Simulation summary

At the harmonic transition-state theory on r2SCAN+rVV10//rev-vdW-DF2 level, CCC* dissociation into C2* and C* on Ir(111) (remark: the same calculation in rev-vdW-DF2 missed its lab check on barriers) shows a log10 of the forward rate constant in s⁻¹ (200 °C) of 2.5, a log10 of the forward rate constant in s⁻¹ (300 °C) of 4.4, a log10 of the forward rate constant in s⁻¹ (400 °C) of 5.7 and a log10 of the backward rate constant in s⁻¹ (300 °C, per site at unit coverages) of -0.8.

According to optB88-vdW//rev-vdW-DF2, splitting of Zn(C2H5)2F* into co-products Zn(C2H5)F* and C2H5* on the (110) face of tungsten (remark: this method puts whole depositions too far uphill; an adsorbate has partly split) has a reaction energy (each species adsorbed separately) of -0.74 eV.

At the PBEsol level, polar orthorhombic (Pca21) ZrO2 with Sc on 6.25% of the cation sites and compensating vacancies on 1.56% of the O sites ((111) film at -2% biaxial strain, one quasi-random Zr30Sc2O63 cell, uniform polarization reversal with oxygen crossing the cation planes, through Pbcm) (remark: the same calculation in r2SCAN+rVV10 missed its lab check; real films switch at far lower fields) shows an intrinsic coercive field from the path's steepest slope (forward) of 14.3 MV/cm and an intrinsic coercive field from the path's steepest slope (backward) of 13.8 MV/cm.

According to transition-state theory on rev-vdW-DF2//r2SCAN+rVV10, the reaction MoCl5 → MoCl4* + Cl* at a full inhibitor layer of bis(dimethylamino)dimethylsilane (bound by SiMe2(NMe2)2 + H* → SiC4H12N* + C2H7N; 2.3 per nm²), less one molecule per cell, on hydroxylated m-ZrO2(-111) with 4.5 bridging OH/nm² (1.33 nm² periodic slab, gas held at 10 Pa) (remark: not checked against measurements; from a constrained structure, not a true saddle; with estimated vibrations) has a Arrhenius activation energy of the reaction from the adsorbed state (400 °C) of 0.80 eV, a log10 of the rate constant of the reaction from the adsorbed state in s⁻¹ (400 °C) of 7.6 and a log10 of the forward rate per site in s⁻¹, ignoring the reverse reaction (400 °C) of 4.1.

According to ωB97M-V//ωB97X-D3(BJ), electron ionization of gaseous CoI with loss of a neutral iodine atom to leave Co⁺ + 2e⁻ (remark: not checked against measurements; includes a large, rough spin-orbit shift) has a thermochemical threshold energy at 0 K of 10.18 eV.

At the scalar-relativistic r2SCAN level, a free pair of neutral hydrogen and tantalum atoms (pair potential normalized to the Coulomb repulsion of the bare nuclei, lowest electronic state obtained) (remark: not checked against measurements; lacks spin-orbit coupling, which matters here) shows a screening function (0.45 Å apart) of 0.0743, a screening function (0.5 Å apart) of 0.0609, a screening function (0.6 Å apart) of 0.0412, a screening function (0.7 Å apart) of 0.0280, a screening function (0.8 Å apart) of 0.0190 and a screening function (0.9 Å apart) of 0.0126.

At the rev-vdW-DF2 level, the band of the symmetric Si-Cl stretch of Cl bonded to Si (one mode per cell) at the reacting site after the step SiH2Cl2(g) → SiHCl2* + H* (at the two atoms of one dimer (bare Ge and bare Ge)) on bare Si(001)-2×1 (A_cell = 2.4 nm²) (remark: the product may have lower forms) shows a mean length of the stretching bonds of 2.068 Å.

According to RPBE + Boltzmann transport with electron-phonon scattering, Li2CdPb in Fm-3m, No. 225 (remark: the same calculation in r2SCAN missed its lab check) has a phonon-limited resistivity at 295 K of 19.0 μΩ cm and an electron mean free path at 295 K, as ρλ over the phonon-limited resistivity of 5.98 nm.